First-principles data

* monoclinic Ca<sub>3</sub>Ga<sub>2</sub>N<sub>4</sub> (calcium gallium nitride) (space group C2/m, no. 12): r2SCAN shifted to the HSE06 gap calculated onset–gap separation (E<sub>onset</sub> − E<sub>gap</sub>) 0.23 eV, optical absorption edge at 10 μm⁻¹ (direct transitions only) 3.54 eV, direct absorption coefficient at 589 nm 0.00 per μm, ideal solar conversion efficiency of a 0.5 micron thick PV cell without phonon-assisted absorption 14.9 %
* monoclinic RbCoVSe<sub>3</sub> (rubidium cobalt vanadium selenide) (space group P2<sub>1</sub>/m, no. 11): r2SCAN shifted to the HSE06 gap calculated onset–gap separation (E<sub>onset</sub> − E<sub>gap</sub>) 0.05 eV, optical absorption edge at 10 μm⁻¹ (direct transitions only) 1.36 eV, ideal solar conversion efficiency of a 0.5 micron thick PV cell without phonon-assisted absorption 31.4 %
* tetragonal SrCe<sub>2</sub>Se<sub>2</sub>F<sub>4</sub> (space group I4/mmm, no. 139): r2SCAN shifted to the HSE06 gap calculated onset–gap separation (E<sub>onset</sub> − E<sub>gap</sub>) 0.01 eV, optical absorption edge at 10 μm⁻¹ (direct transitions only) 3.78 eV, direct absorption coefficient at 589 nm 0.00 per μm, ideal solar conversion efficiency of a 0.5 micron thick PV cell without phonon-assisted absorption 15.8 %
* Ru2O3F3 (space group R-3): r2SCAN shifted to the HSE06 gap calculated onset–gap separation (E<sub>onset</sub> − E<sub>gap</sub>) 0.25 eV, optical absorption edge at 10 μm⁻¹ (direct transitions only) 1.54 eV, direct absorption coefficient at 589 nm 69 per μm, ideal solar conversion efficiency of a 0.5 micron thick PV cell without phonon-assisted absorption 25.8 %
* CoFeAlS4 (space group P4122): r2SCAN shifted to the HSE06 gap calculated onset–gap separation (E<sub>onset</sub> − E<sub>gap</sub>) 0.08 eV, optical absorption edge at 10 μm⁻¹ (direct transitions only) 2.23 eV, direct absorption coefficient at 589 nm 0.00 per μm, ideal solar conversion efficiency of a 0.5 micron thick PV cell without phonon-assisted absorption 18.3 %
* orthorhombic TaCu<sub>3</sub>Po<sub>2</sub>Se<sub>2</sub> (space group Cmm2, no. 35): r2SCAN+rVV10 shifted to the HSE06 gap calculated onset–gap separation (E<sub>onset</sub> − E<sub>gap</sub>) 0.64 eV, optical absorption edge at 10 μm⁻¹ (direct transitions only) 2.41 eV, direct absorption coefficient at 589 nm 0.73 per μm, ideal solar conversion efficiency of a 0.5 micron thick PV cell without phonon-assisted absorption 13.2 %
* tetragonal Rb<sub>2</sub>FeSbF<sub>6</sub> (space group I4/mmm, no. 139): r2SCAN+U shifted to the HSE06 gap calculated onset–gap separation (E<sub>onset</sub> − E<sub>gap</sub>) 0.07 eV, optical absorption edge at 10 μm⁻¹ (direct transitions only) 3.60 eV, direct absorption coefficient at 589 nm 0.087 per μm, ideal solar conversion efficiency of a 0.5 micron thick PV cell without phonon-assisted absorption 4.7 %
* TlRhBr6 (space group C2/m): r2SCAN+rVV10 shifted to the HSE06 gap calculated onset–gap separation (E<sub>onset</sub> − E<sub>gap</sub>) 0.13 eV, optical absorption edge at 10 μm⁻¹ (direct transitions only) 2.32 eV, direct absorption coefficient at 589 nm 0.00 per μm, ideal solar conversion efficiency of a 0.5 micron thick PV cell without phonon-assisted absorption 17.9 %
* monoclinic YFe<sub>2</sub>Br<sub>8</sub> (yttrium iron bromide) (space group Cm, no. 8): r2SCAN+U+rVV10 shifted to the HSE06 gap calculated onset–gap separation (E<sub>onset</sub> − E<sub>gap</sub>) 0.05 eV, optical absorption edge at 10 μm⁻¹ (direct transitions only) 2.87 eV, direct absorption coefficient at 589 nm 4.0 per μm, ideal solar conversion efficiency of a 0.5 micron thick PV cell without phonon-assisted absorption 25.2 %
* Cu3VSeS3 (space group R3m): r2SCAN shifted to the HSE06 gap calculated onset–gap separation (E<sub>onset</sub> − E<sub>gap</sub>) 0.54 eV, optical absorption edge at 10 μm⁻¹ (direct transitions only) 2.61 eV, direct absorption coefficient at 589 nm 0.00 per μm, ideal solar conversion efficiency of a 0.5 micron thick PV cell without phonon-assisted absorption 10.3 %
* tetragonal CoTaWO<sub>6</sub> (cobalt tantalum tungsten oxide) (space group P4<sub>2</sub>nm, no. 102): r2SCAN+U shifted to the HSE06 gap calculated onset–gap separation (E<sub>onset</sub> − E<sub>gap</sub>) 0.50 eV, optical absorption edge at 10 μm⁻¹ (direct transitions only) 3.20 eV, direct absorption coefficient at 589 nm 0.75 per μm, ideal solar conversion efficiency of a 0.5 micron thick PV cell without phonon-assisted absorption 17.1 %
* orthorhombic YbBr<sub>2</sub> (ytterbium bromide) (space group Pbcn, no. 60): r2SCAN shifted to the HSE06 gap+SOC calculated onset–gap separation (E<sub>onset</sub> − E<sub>gap</sub>) 0.16 eV, optical absorption edge at 10 μm⁻¹ (direct transitions only) 3.34 eV, direct absorption coefficient at 589 nm 0.00 per μm, ideal solar conversion efficiency of a 0.5 micron thick PV cell without phonon-assisted absorption 7.4 %